Calculated properties

reconstructed bare monoclinic HfO2(001), then sulfur-substituted (S for O, 11.4 per 100 Å²), recoil ejection of S from the surface, momentum imparted along the outward normal to S lying 1.84 Å below the uppermost atom and held to the surface by 6 S-Hf bonds, 1.06 nm² surface cell at 0 K by RPBE on r2SCAN geometries (remark: not checked against measurements) => rigid dissociation energy for loss of neutral S (no atoms relaxed) 5.63 eV